DFT results

Calculations on weberite-type La₃TaO₇ (space group Cmcm, orthorhombic) (-2% [010] uniaxial strain) with PET-MAD-S 1.6+D3(BJ) (machine-learned potential) yield a strain energy per atom of 2.394 meV/atom and a uniaxial stress σ (positive in tension) of -2.615 GPa.

Calculations on ordered In₀.₂Ga₀.₈P₀.₈Sb₀.₂ (space group R3m, rhombohedral) ([11-20], [1-100] shear strain component = +4.5%) with PET-MAD-S 1.6 (machine-learned potential) yield a strain energy per atom of 6.078 meV/atom and a shear stress τ of 1.896 GPa.

With PET-MAD-S 1.6 (machine-learned potential), we obtain for ordered Sc₀.₅Ga₀.₅N (space group P3m1, trigonal) (under uniaxial strain of -4.5% in the [1-100] direction, other dimensions fixed) a strain energy per atom of 21.54 meV/atom and a uniaxial stress σ (positive in tension) of -12.16 GPa.

Calculations on CsRb2KS2 (space group P-4m2) (+3.6% uniaxial strain along [100], other dimensions held) with PET-OMat-S+D3(BJ) (machine-learned potential) yield a strain energy per atom of 4.031 meV/atom and a uniaxial stress σ (positive in tension) of 0.894 GPa.